{"formula": "ZrNbN2 (11-20)", "sg": "P-6m2", "case": "t_film = 7.7 Å", "xc": "DFT (PBE)", "surface formation energy [J m-2]": 2.34}
{"formula": "GeSiN2O (100)", "sg": "P21", "case": "t_film = 19.2 Å", "xc": "DFT (PBEsol)", "valence band maximum below the vacuum level [eV]": 6.85}